Meep, on r2SCAN predicts that Mg2Hg (Pnma) has an ER of the wire-grid polarizer (WGP) at 193 nm of -2.5 dB and a wire grid polarizer transmission (193 nm) of 21 %.